First-principles data

| Crystal | System | Method | Remark | Result |
|---|---|---|---|---|
| clean ruthenium (0001) surface | reaction B2H6 → H* + B2H5* (dissociative adsorption), 1.01 nm² simulation cell | RPBE//r²SCAN+rVV10 | not checked against measurements; other bonds change too | ΔE_rxn from the separated reactants to the product -2.12 eV |
| reaction BH3* + I* → BH2* + HI* on the Mo(110) surface | - | r²SCAN+rVV10//rev-vdW-DF2 | not checked against measurements | ΔEr (each adsorbed species calculated separately) 2.37 eV |